Computed values

| crystal | symmetry | case | functional | remark | result |
|---|---|---|---|---|---|
| TiCo3Al2 | P4/mmm, tetragonal | - | r²SCAN | - | density of states N(E) averaged over approximately E_F ± 0.2 eV 0.387 states/eV per atom; spin polarization P close to the Fermi level 69.99 %; maximum local spin moment 0.705 μB |
| MgYPt2 | P4/mmm, tetragonal | - | PET-MAD-S 1.6 (machine-learned potential) | doubtful: it relaxed to a cell whose proportions differ from the given one's by over 8% | lowest ω_opt(Γ) (< 0 if imaginary) 77.14 cm-1 |
| BaHfS3 | Cmcm, orthorhombic | - | PET-OMAD-S (machine-learned potential) | without LO-TO splitting | highest Γ-point phonon frequency 322 cm-1 |
| Bi6TeO12 | R-3, rhombohedral | Ge_Bi, x_Ge = 8.33% | r²SCAN | - | theoretical largest spacing between adjacent energy levels near the Fermi level 1.335 eV; theoretical energy of the lowest unoccupied state relative to the highest occupied state 0.461 eV |
| Mg2Zn3Ga4 | Fmmm, orthorhombic | (1 1 0) face, thickness t = 6.6 Å | HSE | doubtful: the cells may differ in a second way, such as a distortion that only some of them made, so their differences needn't come from the stated change | density of states N(E) averaged over approximately E_F ± 0.2 eV 0.264 states/eV per atom |
| Ir3Cu2 | R-3m | (0001) surface, 10.7 Å film | r²SCAN | - | surface energy γ 2.37 J/m² |
| In3GaSe4 | R3m, rhombohedral | Te_Se (site 3 of 4), 1-in-16 replacement | HSE06+D3(BJ) | doubtful: it includes the strain energy of another functional's geometry | ΔE_sub 0.42 eV |
| CsHgAlF6 | P312, trigonal | neutral Cs_i, relative to the pure elements, supercell of 27 atoms | HSE | - | ΔE_f -1.56 eV |
| MgAl2O4 | I41/amd | Se substituting for Al, 1 in 8 | TASK | - | theoretical energy of the lowest unoccupied state relative to the highest occupied state 1.196 eV |
| Cs2CuAgCrTe4 | Cm, monoclinic | - | r²SCAN | - | formation energy from the elements -0.62 eV/atom |
| SrMgAg5 | - | (100) film, about 7 Å thick, with Cu for the outermost Ag | r²SCAN | - | vacuum work function 3.94 eV |
| ZnNi2Se4 | I4_1/amd, tetragonal | neutral Zn_Ni, 28-atom simulation cell | LDA | - | density of states N(E) averaged over approximately E_F ± 0.4 eV 0.580 states/eV per atom |